First-principles data

LDA gives (La, P) co-doped rutile TiO₂ with 1 La and 1 P on Ti sites in 16 formula units (lowest arrangement found, stress-free, space group P1, the ideal rutile cell's axes a ≤ b) (remark: not checked against measurements; the rutile cell is partly reconstructed; the rutile cell can't hold a distortion that may lower it; undoped rutile TiO2 comes out much too soft; includes local shifts around the defects) an average polar displacement of Ti along a of 0.046 Å, an average polar displacement of Ti along b of 0.063 Å and a site-averaged Ti polar displacement δc of 0.073 Å.

r²SCAN ΔSCF gives a F atom occupying a N lattice site neighboring a Ca atom occupying a Ga lattice site in wurtzite gallium nitride (charge -1, atom: Ca with 1 F at 2.14 Å and 3 N at 2.21 to 2.26 Å, part of the defect) (remark: such values missed their lab check, which had only other elements) a Ca 2p core-level binding energy shift relative to substitutional Ca on the Ga site in charge state -1 of 0.37 eV, an initial-state contribution to the Ca 2p core-level shift relative to substitutional Ca on the Ga site in charge state -1 of 0.49 eV and a final-state screening term in ΔEB(Ca 2p) relative to Ca_Ga(q = -1) of -0.12 eV.

ωB97X-D3(BJ) gives the gas-phase reaction Hf(CH3O)(MeCp)2(CH3) + HOSiH2OSiH2OH → Hf(OSiH2OSiH2OH)(MeCp)2(CH3) + CH3OH (second reactant: a molecular model of a pair of neighbouring silanols; surface modeled: silica) a H-O Mayer bond order (longer reacting bond in the second reactant) of 0.93.

r²SCAN predicts that an O atom (bonded to 1 In, 1 Ga and 1 Zn; 3.37 Å from the defect) at interstitial H (charge -1; as a hydroxyl; nearest metals Ga at 2.2 Å, Zn at 2.4 Å, Zn at 2.5 Å, Ga at 2.5 Å and Zn at 2.6 Å) in amorphous oxide with a metal composition of In:Ga:Zn = 1:2:1 (remark: such values missed their lab check; a learned potential made the glass; metals trap two of the electrons, and in HSE06 such forms are almost never as stable as charge +1; includes a lasting rearrangement of the glass) has a C_Q (e²qQ/h) of ¹⁷O of 5.41 MHz and an electric field gradient asymmetry parameter of 0.34.

optB88-vdW//rev-vdW-DF2 predicts that the ligand-dissociation step Ir(cyclo[CCHCHCHCH])* ⟶ Ir* + cyclo[CCHCHCHCH]* at the Ir(100) surface (remark: the same calculation in rev-vdW-DF2 missed its lab check; an adsorbate's ring lies on the surface, and has nearly left its metal) has a forward barrier Ea,fwd, referenced to the adsorbed reactant of 0.48 eV.

HSE06 ΔSCF on r²SCAN geometries gives a Ga atom (with a share of the trapped electrons; neighbours O at 1.86, 1.87 and 1.89 Å; nearest metal Ga at 2.62 Å; 1.69 Å from the defect) at an O vacancy (charge 0; the missing O was bonded to 3 Ga and 1 Zn; nearest metals Ga at 1.6 Å, Ga at 1.7 Å, Ga at 2.1 Å, Zn at 2.4 Å and Ga at 3.1 Å) in a-GaZnO (Ga:Zn = 1:2) (remark: not checked against measurements; a learned potential made the glass) a core-electron binding energy shift ΔCEBE of Ga 2p from the Ga mean in the defect-free film of -0.29 eV.

PBEsol predicts that polar o-ZrO₂ co-doped with cation-site Nb (6.25%) and anion-site N (3.12%) (stress-free, one quasi-random Zr30Nb2O62N2 cell, uniform polarization reversal through the tetragonal structure) (remark: not checked against measurements) has a ΔEsw (switching barrier) of 37.0 meV per formula unit, a total energy change on polarization reversal with the dopant configuration frozen of -1.2 meV per formula unit and a Ps along c (ΔP/2) of 54.0 μC cm⁻².

ωB97M-V//ωB97X-D3(BJ) predicts that the gas-phase dissociative ionization e⁻ + SbMe2(NiPr2) → SbMe2⁺ + NiPr2 + 2 e⁻ (remark: not checked against measurements) has a reaction threshold energy from thermochemistry at 0 K of 9.67 eV.

r²SCAN+rVV10 gives Mg/W co-doped rocksalt GaN with 6.25% Mg and 2.08% W on the cation sites (stress-free, one quasi-random Ga44Mg3WN48 cell) a cell volume divided by the number of cation sites of 18.83 Å3.

DD-RSH-CAM gives a Ru atom occupying an In lattice site in ordered In₀.₂₅Al₀.₇₅P [P4̄3m] (an ordered alloy) a nearest-neighbor Ru-P distance (charge state +1) of 2.28 Å, a distance of the Ru atom from the lattice site, charge +1 of 0.02 Å, a nearest-neighbor Ru-P distance (charge state 0) of 2.30 Å, a distance of the Ru atom from the lattice site, charge 0 of 0.09 Å, a nearest-neighbor Ru-P distance (charge state -1) of 2.34 Å and a distance of the Ru atom from the lattice site, charge -1 of 0.00 Å.

RPBE on rescaled r²SCAN geometries gives a free-standing 1.93 nm thick (0001) film of Al₃Ir [P6₃/mmc] (15 atomic layers, both faces Al-terminated and cut 1.32 Å above the next Al/Ir layer, 300 K, current along [11-20]) (remark: not checked against measurements) a ballistic-limit G/W (chemical potential shift Δμ = -0.2 eV) of 8.97 G₀/nm, a ballistic-limit G/W (chemical potential shift Δμ = -0.1 eV) of 8.43 G₀/nm, a ballistic-limit G/W (chemical potential shift Δμ = +0.1 eV) of 8.62 G₀/nm and a ballistic-limit G/W (chemical potential shift Δμ = +0.2 eV) of 8.37 G₀/nm.

DD-r²SCAN gives a Zr self-interstitial in baddeleyite (zirconia) (net spin 0 μB at charge +4 and 1 μB at charge +3) (remark: an unsure charge correction) a ΔQ in the one-dimensional configuration coordinate diagram (+4/+3) of 1.52 amu^½ Å and a ΔR_max between charge states +4 and +3 of 0.08 Å.